Sr2CuRh3O8 [Cm] | DFT-r2SCAN | hull distance: 82 meV atom⁻¹ | cohesive energy of the solid: 4.82 eV/atom | density ρ: 5.89 g/cm3
intermetallic La₂IrPd₃Ga₄ [P-4m2, no. 115] | DFT-r2SCAN | resistivity × MFP, worst axis: 32.5 ×10⁻¹⁶ Ω m²
bismuth aluminum telluride BiAl₂Te₄ [P4/nnc, no. 126] | r2SCAN+rVV10 | enthalpy of formation: -0.47 eV/atom
lithium silver palladium fluoride LiAgPdF₅ [C2/c, no. 15] | DFT-r2SCAN | m_e* (DOS): 12 m_e | effective density of states at the conduction band edge at 300 K: 1e+21 cm^-3 | spacing of the two lowest conduction bands in the spin channel of the CBM: 0.28 eV | m_h*: 2.7 m_e | hole DOS mass m_dh: 9.3 m_e | N_V (300 K): 7.1e+20 cm^-3
intermetallic NbAuZn₂ [P4/mmm, no. 123] | DFT-r2SCAN | average Bader charge of Nb: 0.58 e | average Bader charge of Au: -0.57 e | average Bader charge of Zn: -0.01 e
intermetallic YAu₂Al₃ [C2/m, no. 12] | DFT-r2SCAN | volume-normalised absorption cross-section of a small spherical particle in water over 400–700 nm: 14 μm²/μm³ | volume-normalised absorption cross-section of a small spherical particle in water over 700–1350 nm: 5.8 μm²/μm³
neptunium cobalt carbide NpCoC₂ [Amm2, no. 38] | DFT-r2SCAN | average volume per atom: 12.4 Å^3/atom
iron chloride FeCl₂ [C2/m, no. 12] | r2SCAN+U+rVV10 | conduction-band mass along the layers: 1.5 m_e | m_e* (DOS): 3.8 m_e | effective density of states at the conduction band edge at 300 K: 1.9e+20 cm^-3 | spacing of the two lowest conduction bands in the spin channel of the CBM: 0.93 eV | m_h*: 6.9 m_e | hole mass m_h along the layers: 4.7 m_e
CaCu6Ga4 [P-6m2] | DFT-r2SCAN | ε′(633 nm): -14 | ε_2 at 633 nm: 14
sodium protactinium plutonium sulfide Na₃PaPu₂S₆ [C2/m, no. 12] | DFT-r2SCAN | average volume per atom: 23.9 Å^3/atom
C₁₂H₈BrClN₂O₄ [P-1, no. 2] | r2SCAN+rVV10 | nearest-neighbour H–O distance: 1.03 Å | nearest-neighbour C–H distance: 1.08 Å | nearest-neighbour C–O distance: 1.22 Å | nearest-neighbour O–N distance: 1.22 Å | nearest-neighbour C–N distance: 1.32 Å | nearest-neighbour C–C distance: 1.38 Å
Am₄Se₇S [P1, no. 1] | DFT-r2SCAN | E_F-referenced center of mass of the occupied S 3p partial DOS: -2.75 eV